First-principles data

* Mn2Fe2N (space group Cmmm): PBEsol lattice constant a 5.673 Å, lattice constant b 6.452 Å, lattice constant c 2.754 Å, density 7.762 g/cm³, mean distance to the nearest neighbour 1.873 Å, shortest distance from Mn to its first shell of neighbours 1.941 Å
* In2Mn2O7 (space group Fd-3m), spins ferromagnetic: LDA+U volume 10.3 Å³/atom
* monoclinic ordered SbAsSe1.5Te1.5 (space group Pm), +1.2% uniaxial strain parallel to [100]: HSE06@PBE computed band gap 0.40 eV
* monoclinic Ge13C3 (space group Cm): GFN1-xTB (tight binding) (remark: doubtful: it relaxed to a cell whose proportions differ from the given one's by over 8%; without LO-TO splitting) highest zone-center phonon frequency 592 cm-1